Computed values

We ran r2SCAN+rVV10 shifted to the HSE06 gap on NbCs2Cl6 [I4/mmm, no. 139] and found that its refractive index at 589 nm (E ⊥ c) is 1.85 and its RI at 589 nm (along c) is 1.88. We ran r2SCAN+rVV10 on CsBrF [I4/mmm, no. 139] and found that its bulk-to-shear modulus ratio is 2.67, its longitudinal speed of sound is 2.84 km s⁻¹, its shear sound velocity is 1.42 km s⁻¹, its mean acoustic wave velocity is 1.59 km s⁻¹, its T_Debye is 153 K and its lower limit of lattice thermal conductivity is 0.33 W/mK. When Ni3Li3IO8 [R-3m, no. 166] is calculated with r2SCAN+U, the electron band mass is 0.71 m_e. We ran r2SCAN meta-GGA on RhMg2Y [Cmcm, no. 63] and found that its single-crystal elastic constant C44 is 34.1 GPa, its single-crystal elastic constant C55 is 54.3 GPa and its single-crystal elastic constant C66 is 36.8 GPa. When Ta2Ge [Pnma, no. 62] is calculated with r2SCAN meta-GGA, the V_zz(Ge) is 5.24 ×10²¹ V/m², the EFG asymmetry (Ge) is 0.91, the magnitude of the Ge quadrupole coupling constant is 24.8 MHz and the highest-frequency Ge NQR line is 3.84 MHz. When PdY6Te2 [P-62m, no. 189] is calculated with r2SCAN+rVV10, the V/N is 27.0 Å^3/atom. We ran r2SCAN+rVV10 on Rb4CrSe4 [P42/nmc] and found that its in-plane (ab) electron effective mass is 2.2 m_e and its electron mass parallel to the c-axis is 11 m_e. We ran r2SCAN meta-GGA on AgCrZrS4 [Imma] and found that its m_e*[010] is 0.38 m_e, its m_e* along a is 0.53 m_e and its electron mass parallel to the c-axis is 1.3 m_e. When Au2RhSc [I4/mmm, no. 139] is calculated with r2SCAN meta-GGA, the closest Au–Au contact distance is 2.77 Å and the Sc–Rh nearest-neighbor distance is 2.77 Å. We ran r2SCAN meta-GGA on Zn3Ba2Sb2O2 [I4/mmm, no. 139] and found that its Zn–O nearest-neighbor distance is 2.15 Å, its Zn–Sb nearest-neighbor distance is 2.71 Å and its Ba–O nearest-neighbor distance is 2.75 Å. We ran r2SCAN meta-GGA on AgPd5P [P4/mmm, no. 123] and found that its lightness (L*) is 79, its a* value is 1, its CIE 1976 b* coordinate is 3 and its C*_ab is 3. When Au4Ca3Si2 [C2/m, no. 12] is calculated with r2SCAN meta-GGA, the formation energy per atom is -0.72 eV per atom.